Calculated properties

We ran rev-vdW-DF2 on the band of the bend of GeH bonded to Ge and two Si (4 modes per cell) at the reacting site after the step Cl* + H* → HCl(g) (with one atom from each of two neighbouring top atoms that aren't dimerised (GeH-Cl and GeH-H); each site atom also has an outer H) on otherwise H-covered Si(001)-2×1 (2.4 nm² cell) (remark: not checked against measurements; the product may have lower forms) and found that its absolute IR intensity A per cell (E-field perpendicular to the surface) is 0.2 km/mol. We ran r²SCAN+rVV10 on Pt-substitutional Co in freestanding ML 1T-PtS2 (remark: depends on the cell's size; such values missed their lab check) and found that its trap level E_t − E_v (+/0) is -0.34 eV, its trap depth E_c − E_t (+/0) is 2.40 eV and its ε(+1/0) − E_vac is -7.02 eV. We ran rev-vdW-DF2 on r²SCAN+rVV10 geometries on the reaction Te-O + H2O → Te-OH + H-O of one molecule with one Te-O bond in a-TeO2 (one site chosen for a low-lying TS, d(Te–O) = 2.13 Å, ∠Te–O–Te = 112°, 4 O on the attacked Te, 2 Te on the leaving O) (remark: the same calculation in r2SCAN+rVV10 missed its lab check on reaction energies; a learned potential made the glass) and found that its net reaction energy E_rxn (reference: molecule in vacuum and empty glass matrix, negative values favorable) is -0.40 eV. When a Ta-on-Si substitution in zinc blende Si0.5Ge0.5 (an ordered alloy, charge -1, spin 1, about Td symmetry, nucleus: Si with 4 Ge at 2.40 Å, 6.8 Å from the atom with the most spin, mean of 12 alike) is calculated with DD-PBE0 on HSE06 geometries, the local spin population from Voronoi analysis is 0.001 electrons. When the etch step *SH + *SH → *S + H2S(g) (H2S forming from SH and a neighbouring SH; once the site has reacted with 2 HCl) on bare zinc-blende ZnS(110) (1.22 nm² cell) is calculated with ωB97M-V//r²SCAN+rVV10 (remark: not checked against measurements; a higher saddle may lie on the way; a spin crossing wasn't calculated; the initial surface may have a lower form; the path doesn't form the gaseous product; the saddle covers only a later part of the step), the activation energy is 1.73 eV. We ran ωB97M-V/SMD//B3LYP-D4 on Si–Si bond oxidation by H2O2 in the presence of HF in water (SiH(SiH3)F-SiH3 cluster model of Si) (+3 explicit H2O, [preassociated etchant] = 1 M, stepwise oxidation) (remark: this method missed its lab check; a structure keeps a stray imaginary mode) and found that its ΔG of the reactant complex vs. separated reactants (25 °C) is 19.3 kJ/mol. We ran optB88-vdW on rev-vdW-DF2 geometries on an ordered monolayer of the alkyne C8H6 (R-C≡CH → RCC* + ½ H2, R = phenyl) on bare Ir(111) (3.93 molecules per nm², 2 per cell) (remark: not checked against measurements; a thicker slab probably binds a little more strongly) and found that its ΔE_rxn per molecule (vs uncoated surface + gas, negative if favourable) is -2.01 eV. We ran G0W0@ωB97X-D3(BJ)//ωB97X-D3(BJ) on gaseous NbPhCl4 (name: tetrachloro(phenyl)niobium) (remark: not checked against measurements) and found that its vertical ionization energy from occupied level 19 (counted from the HOMO, degenerate levels as one) is 23.8 eV, its vertical ionization energy from occupied level 20 (counted from the HOMO, degenerate levels as one) is 24.5 eV, its vertical ionization energy from occupied level 21 (counted from the HOMO, degenerate levels as one) is 25.1 eV and its vertical ionization energy from occupied level 22 (counted from the HOMO, degenerate levels as one) is 26.7 eV. When F on O's site next to Y on Ge's site in α-quartz GeO2 (space group P3121) (charge +1, spin 1/2, about C1 symmetry, nucleus: Ge with 4 O at 1.73 to 1.74 Å, 4.41 Å from the atom with the most spin) is calculated with r²SCAN on HSE06 geometries, the ⁷³Ge quadrupolar coupling constant is 6.53 MHz and the local spin population from Voronoi analysis is 0.000 electrons. When an O atom (neighbours In at 2.07 Å (which has 5 O), In at 2.14 Å (4 O), In at 2.20 Å (6 O); 2.36 Å from the defect) at an O vacancy (charge +2; the missing O was bonded to 4 In; nearest metals In at 2.2 Å, In at 2.5 Å, In at 2.5 Å, In at 2.6 Å and In at 3.1 Å) in amorphous mixed oxide of indium, gallium and zinc in the atomic proportions 4:1:1 is calculated with DFT (r2SCAN) (remark: not checked against measurements; a learned potential made the glass; without the cell's charged background, about 0.2 eV higher per unit of positive charge; with the core hole its sign may differ), the initial-state ΔBE(O 1s) vs. the O mean in the defect-free film is 0.67 eV and the defect-induced initial-state shift in the O 1s binding energy of the same atom is 0.61 eV. We ran r²SCAN+rVV10 on the ligand transfer F* + SiF3Cl → Cl* + SiF4, which hands Cl to a top Li atom (originally bonded to 5 F) on LiF(100) (1.18 nm² cell) (remark: not checked against measurements) and found that its adsorption energy before reaction (negative if bound) is -0.41 eV, its reaction energy ΔE = E(separated products) − E(separated reactants) is -0.27 eV, its final-state energy before desorption, relative to the separated reactants is -0.57 eV and its energy change on desorption of the gaseous product is 0.30 eV. When the etch step (*Ge)GeH2F + HF(g) + H2O(g) → *GeH + GeH2F2(g) + H2O(g) (HF breaking the last Ge-Ge back bond, with H2O as the proton's relay) on H-Ge(111) surface with each top Ge atom singly terminated (simulation cell of 1.25 nm²) is calculated with r²SCAN+rVV10 (remark: the saddle covers only part of the step), the Δμ_⊥ per cell (initial surface → TS, outward positive) is 0.13 e Å, the partial atomic charge (Hirshfeld) of the reacting F in the transition structure is -0.17 e and the partial atomic charge (Hirshfeld) of the reacting O in the transition structure is -0.08 e. We ran finite-field PBEsol on those unreacted O-H bonds that were held in place (16 per cell) around the step O-H* + Ru(EtCp)2 → O-Ru(EtCp)* + EtCpH on α-Al2O3(0001) (hydroxylated, bridging OH: 15.3 nm⁻²) (in-plane cell area of 1.4 nm²) (remark: not checked against measurements; each bond is taken as a local mode) and found that its total IR absorption intensity of these bonds' stretches in the step's initial state (E-field along the surface normal) is 96 km/mol. We ran RPBE ΔSCF on r²SCAN+rVV10 geometries on a Hf atom (in C6H18HfN3; bonded to 3 N, and to Ta of the surface) of the adsorbed product of the step Hf(NMe2)4 → Hf(NMe2)3* + NMe2* on clean Ta(110) (surface coverage 0.81 nm⁻²) (remark: not checked against measurements; the product may have lower forms; less sure for a transition metal in a compound) and found that its ΔBE Hf 4f7/2 + φ (ref. Hf bonded to 4 N in gaseous Hf(NMe2)4, φ of the adsorbate-free surface) is -0.53 eV. We ran PBEsol ΔSCF on r²SCAN+rVV10 geometries on a surface Hf atom (bonded to 6 O, and to C of the adsorbate; 0.8 Å below the adsorbate-free surface's top heavy atom) beside intact adsorbed AlMe3 on HfO2(-111) (monoclinic, clean surface) (surface coverage 0.76 nm⁻²) (remark: its lab check passed, but had no case like this; less sure for a transition metal in a compound) and found that its ΔE_B(Hf 4f7/2) relative to the substrate line is 0.01 eV. We ran ωB97X-D3(BJ) on the gas-phase reaction Hf(N(CH3)2)4 + Si(NH2)4 → Hf(N(CH3)2)3(NH2) + Si(NH2)3(N(CH3)2) (second reactant: a molecular model of an amino group; surface modeled: silicon nitride) and found that its ΔS_rxn at 298 K and 1 bar is 29.1 J/(mol K) and its zero-point vibrational energy contribution to the heat of reaction is -1.0 kJ/mol. When solid Cr(C5Me5)(C6H10)(NO) (C6H10 has SMILES C=C(C)C(=C)C) (molecular crystal, space group P21/c, 4 formula units per primitive cell) is calculated with r²SCAN-D4//rev-vdW-DF2 (remark: the same calculation in rev-vdW-DF2 missed its lab check on differences between like compounds), the energy of sublimation in the static-lattice approximation is 99.1 kJ/mol, the sublimation enthalpy at 298 K, estimated as the static lattice energy magnitude minus 2RT is 94.2 kJ/mol and the D4 London dispersion contribution to the sublimation energy (no vibrations) is 63.8 kJ/mol. When interstitial Na diffusion in ruthenium monosilicide (space group #221) is calculated with DFT (r2SCAN) (remark: not checked against measurements), the migration barrier in all three dimensions is 3.23 eV and the dissolution energy of Na at the rate-limiting saddle point (reference: bulk sodium) is 10.69 eV. When HCOOH(a) → HCO(a) + OH(a) on iodine-precovered molybdenum (321) at 5.4 I nm⁻² (in-plane cell area 1.11 nm²) is calculated with r²SCAN+rVV10//rev-vdW-DF2 (remark: not checked against measurements; the layer rearranges into a higher form than its reference, and a lower one may exist), the ΔE_rxn (species adsorbed separately) is -1.58 eV. We ran ωB97X-D3(BJ) on the reactant complex of the gas-phase ligand exchange NbHCl4 + BH3 → NbH2Cl3 + BH2Cl (singlet) and found that its B–Cl distance (bond formed in the reaction) is 3.28 angstrom and its B-Cl Mayer bond order (bond formed by the reaction) is 0.00. When the reaction Mo(N(CH3)2)3(NH2)* + H* → Mo(N(CH3)2)2(NH2)* + HN(CH3)2* on Mo/N-terminated β-Mo2N(001) is calculated with r²SCAN+rVV10//rev-vdW-DF2 (remark: this method puts whole depositions too far uphill), the ΔE_rxn (species adsorbed separately) is -0.04 eV. When Nb diffusion via vacancies in rhodium monosilicide (space group #62) (Rh sublattice, paired with V_Rh, lattice parameters b < a < c) is calculated with DFT (r2SCAN) (remark: this method missed its lab check; may not be converged with the cell's size; an upper bound), the activation energy for diffusion with a frozen-in vacancy concentration is 2.51 eV. We ran PBEsol on HSE06 geometries on an As-on-N substitution complexed with an As-on-N substitution in α-gallium mononitride (charge +1, spin 1/2, about Cs symmetry, nucleus: Ga with 3 N at 1.92 Å and 1 As at 2.34 Å, 2.34 Å from the atom with the most spin, mean of 2 alike) and found that its ⁶⁹Ga quadrupole coupling constant is 25.6 MHz and its local spin population from Voronoi analysis is 0.065 electrons. We ran DFT (r2SCAN) on Zr diffusion via vacancies in divanadium nitride (space group #162) (substituting for V, as a complex with a vacant V site) (remark: not checked against measurements; activation energies built on it missed their lab check) and found that its diffusion barrier along [001] is 2.62 eV, its upper bound on the 3D migration barrier is 2.66 eV and its energy of the highest solute–vacancy exchange transition state above the lowest-energy solute–vacancy pair is 1.85 eV. We ran r²SCAN+rVV10 on Hf0.5Zr0.5O2 (Pca2₁) (epitaxially strained to the (011) plane of the polar phase at -3% biaxial strain, in its own lowest-energy orientation, single Hf16Zr16O64 SQS) and found that its Q_Bader(Hf), mean is 2.72 e, its Q_Bader(Zr), mean is 2.69 e and its Q_Bader(O), mean is -1.35 e. We ran rev-vdW-DF2 on Ge in place of one Ti atom 0.2 Å below the Si/Ti-terminated Ti5Si3(0001) surface (remark: a whole plane shifted sideways, so it may depend on the slab's size) and found that its Ge height above the topmost atoms of the clean surface is -0.33 angstrom, its shift of Ge from its lattice site is 0.31 angstrom, its Ge–Ti nearest-neighbour distance is 2.76 angstrom, its Ge–Si nearest-neighbour distance is 2.76 angstrom, its partial charge on Ge from Bader analysis is -0.65 e and its maximum atomic displacement d_max in the host is 0.36 angstrom. When a Bi-on-Zr substitution in baddeleyite (zirconium(IV) oxide) (net spin moment: 1 μB for charge 0, 0 μB for charge -1) is calculated with DFT (r2SCAN) (remark: one charge is never the lowest (negative U); such barriers missed their lab check, and real ones can be far lower), the classical electron capture barrier at charge 0 from the configuration coordinate diagram is 1.22 eV and the Marcus-theory energy barrier to electron capture, initial charge 0 is 1.41 eV. We ran DFT (r2SCAN) on a Ga atom (bonded to 5 O; 3.99 Å from the defect) at interstitial H (charge -1; as H on metal; nearest metals Ga at 1.7 Å, Zn at 1.7 Å, Ga at 3.0 Å, Ga at 3.1 Å and Ga at 3.2 Å) in amorphous Ga-Zn mixed oxide with a molar Ga-to-Zn ratio of 5:1 (remark: such values missed their lab check; a learned potential made the glass; usually not the lowest form at this charge; includes a lasting rearrangement of the glass) and found that its ⁷¹Ga quadrupolar coupling constant C_Q is 14.8 MHz and its EFG tensor asymmetry is 0.29. We ran a mean-field microkinetic model on RPBE//rev-vdW-DF2 (worse than guessing on published processes) on thermal ALD of TiAl on Al-terminated γ-TiAl(110) from Ti(N(CH3)2)2Cl2, then Al(C2H5)3 (doses: 10 Pa for 2 s then 100 Pa for 10 s, with 5 s purges) (remark: this model missed its lab check; growth from the precursor alone may be false; the model has no sink for the precursor's carbon, so any that stays limits growth; saturation is unsure, as dense layers rebuild the surface; no growth of TiAl, with solid TiC favoured; that may be false, as this functional puts deposition too far uphill; not yet steady) and found that its net per-cycle Al growth at 300 °C is 0.069 atoms/nm² and its net per-cycle Ti growth at 300 °C is 0.00 atoms/nm². We ran LAK on r²SCAN geometries on an In atom (bonded to 6 O; 3.28 Å from the defect) at an O vacancy holding two H (charge 0; as two H on metals; the missing O was bonded to 1 In and 2 Ga; nearest metals Ga at 2.0 Å, Ga at 2.2 Å, In at 2.7 Å, In at 3.4 Å and In at 3.6 Å) in amorphous In-Ga-Zn oxide (In:Ga:Zn = 3:1:1) (remark: such values missed their lab check, which had only other elements; a learned potential made the glass) and found that its C_Q(¹¹⁵In) is 160 MHz. We ran optB88-vdW//rev-vdW-DF2 on Al(CH3CH(CH2)CH3)(Me-amd) adsorbed on Al-terminated NiAl(100) (Me-amd: N,N'-dimethylacetamidinate) (remark: the same calculation in rev-vdW-DF2 missed its lab check) and found that its formation energy relative to Al(s), CH4(g), NH3(g) and H2(g) is 2.59 eV. When a free-standing (0001) film of hexagonal La2O3, space group P-3m1, 4 cation layers thick (indices based on a 3.9 × 3.9 × 6.1 Å unit cell, 2×2 supercell, coverage of 5 HF per 53 Å² on each side) is calculated with r²SCAN+rVV10 (remark: not checked against measurements; the film left that phase as it relaxed, and what it became depends on the search; the phase may yet survive in DFT), the avg. cation Bader charge, cation layer no. 1 from surface, avg. of both faces is 2.25 e and the avg. cation Bader charge, cation layer no. 2 from surface, avg. of both faces is 2.12 e.